Calculated properties

r²SCAN run on Ge3Si3C4 (Imm2), +0.75% shear strain between [010] and [100] finished: density of states within about 0.2 eV of the Fermi energy = 0.114 states/eV per atom, E_strain = 0.179 meV atom⁻¹, shear stress τ = 0.630 GPa
PBEsol run on Mg4CuGa (I422), (110)-plane biaxial strain: +1.6% (remark: doubtful) finished: E_strain = 2.772 meV atom⁻¹
LDA run on TaV2MoO6 (R3) (remark: doubtful: the cells may differ in a second way, such as a distortion that only some of them made, so their differences needn't come from the stated change) finished: net spin moment = 0.3 μB/atom
HSE06 run on Cu3Au-type Pt3Ge finished: elastic constant C44 = 67.31 GPa, Voigt-Reuss-Hill Poisson ratio ν_VRH = 0.390, vL (polycrystal) = 4.134 km s⁻¹, vt (polycrystal) = 1.757 km s⁻¹, Debye temperature from elastic constants = 239.3 K
PBEsol run on Y2V2O7 (Fd-3m), +0.75% biaxial strain in the (111) plane finished: net spin moment = 0.2 μB/atom
OFR2 run on TaTi2Mo13 (P4/mmm) (remark: doubtful) finished: density of states within about 0.4 eV of the Fermi energy = 0.595 states/eV per atom
LDA run on MoIrCo5Al (Amm2), ε_biax = -1.5% in the (100) plane, all other strains zero (remark: doubtful: the average over energy may be far from the value at the Fermi level itself, and can even change the other way) finished: density of states within about 0.2 eV of the Fermi energy = 1.197 states/eV per atom
PBEsol run on Pt3Ag5 (Cmmm) finished: density of states within about 0.2 eV of the Fermi energy = 0.471 states/eV per atom
PET-OMat-S (machine-learned potential) run on NbRu2Ag (P4/mmm) finished: B0 = 214 GPa
PBEsol run on InGaZnO4 (R3m) finished: atomic volume = 12 Å³ per atom
PBEsol run on HfZrNi2Si4 (P4mm), at 4 GPa finished: atomic volume = 14 Å³ per atom
HSE06 run on Fe10CoPd (C2/m), uniaxial strain ∥ [010]: +2% finished: density of states within about 0.4 eV of the Fermi energy = 0.358 states/eV per atom, DOS spin polarization near EF = -41.21 %, largest local spin magnetic moment μ_spin = 3.200 μB
HSE06+D3 run on Cl (Pbca), at 2 GPa finished: calculated E_gap = 3.8 eV
HSE06 run on Pb5SnS6 (P2/m), at 4.5 GPa finished: calculated E_gap = 0.2 eV
PET-OMat-S (machine-learned potential) run on Cu5SnPb (P4/mmm) finished: formation energy per atom = 0.2 eV atom⁻¹
PBEsol run on MoCo2Al (Fm-3m) finished: wavenumber of the lowest-lying optical phonon at the Brillouin zone centre (negative if imaginary) = 196.1 cm⁻¹